Simulation summary

formula & symmetry & system & theory & result \\
\hline
Hf2Si4TaTi & Pmmm, No. 47 & - & r2SCAN meta-GGA & atomic volume 16.2 Å3/atom \\
Al3Mo2 & I4/mmm, No. 139 & at 1.5 GPa & HSE06 hybrid DFT & calculated VBM–CBM gap 0.00 eV \\